DFT results

r²SCAN gives YNbO2(SeO3)2 (Cmce) a mean atomic volume of 13.6 Å3/atom.
AMSET without the carriers' screening of phonons (r2SCAN's bands fitted to HSE06's, with spin-orbit coupling) gives shandite Co3InS2Sn a polar optical phonon (POP) fraction of intrinsic electron scattering at 300 K of 84 %, an AMSET n-type PF_best/PF_worst at 300 K and the optimal doping for the best axis of 1.5, a peak n-type thermoelectric power factor S²σ at 300 K along the most favorable axis, from AMSET of 64.0 μW/(cm K²), a σ (AMSET, ne = 10¹⁹ cm⁻³, T = 300 K) of 25 S/cm and an electron drift mobility μ computed using AMSET at a carrier density of 10¹⁹ cm⁻³ and 300 K of 15 cm2/V·s.
r²SCAN gives AgCs2In3Te6 (C2/c) (temperature: 300) a c-axis lattice thermal conductivity at 300 K from the Boltzmann transport equation with r2SCAN of 0.19 W m-1 K-1.
HSE gives Ag2LiO4P (Pmn21) a theoretical Eg of 2.74 eV.
r2SCAN+DMFT at 600 K with a fixed double counting gives Ta9MnFe10Sb10 (P-4m2) (double counting: fixed, bands: r2scan, kelvin: 600) a change in resistivity ρ on lowering the assumed scattering rate from Γ to Γ/10 of 4 % and a κe(600 K) from paramagnetic DMFT of 0.9 W m-1 K-1.
r²SCAN gives LuNdO6Sc2 (P21/m) a high-frequency dielectric constant ε∞ (r2SCAN) of 4.46.
r2SCAN+rVV10 predicts that Ba6Bi3O2 (I4/mmm) has a net magnetization of 0.00 μB per atom.
GGA-PBEsol predicts that HfMg2N6Zr3 (C2) has a bulk elastic modulus of 222 GPa.
r²SCAN predicts that Be2Sn2AsP3 (C2) has a largest eigenvalue of κ_lat (r2SCAN, phonon BTE, T = 300 K) of 29.60 W m-1 K-1.
r²SCAN predicts that PtHfO4 (P2/c) has a heat of formation of -2.12 eV atom⁻¹.
r2SCAN+rVV10 predicts that P6PdPt2 (P21/c) has a bulk elastic modulus of 183 GPa.
r²SCAN predicts that V2W (Fd-3m) has a shear elastic modulus of 101 GPa and a Young's modulus (Y) of 267 GPa.
r2SCAN+rVV10 predicts that In2PdRh (Fm-3m) has a mean atomic volume of 16.7 Å3/atom.
Experimentally, Si3N4 (phase not stated) has a mean surface energy of 1.8 J/m² (powder, clean, not oxidised). r²SCAN predicts that the (21-30) surface of β-Si3N4 (P63/m) has a surface energy per unit area of 2.44 J/m^2.
r2SCAN+rVV10 gives AsBeGaTe (Pmn21) a density of 5.21 g/cm^3, an energy relative to competing phases of 11 meV atom⁻¹ and an E_coh of 3.56 eV atom⁻¹.
r2SCAN+rVV10 predicts that GaInRb2Te4 (I-42m) has a density of 5.16 g/cm^3, an energy relative to competing phases of 4 meV atom⁻¹ and an E_coh of 3.04 eV atom⁻¹.